formula & symmetry & case & method & result \\
\hline
zinc-blende cadmium sulphide & - & N-for-S substitution, 1/16 substitution & PBE & length of lattice vector a 5.880 Å; average of the 4 shortest interatomic distances from the doping site 2.204 Å; atomic volume change ΔΩ/Ω0 -2.858 % \\
CGeSiSn & No. 160 & - & PBE & length of lattice vector a 3.770 Å; c lattice constant 18.57 Å \\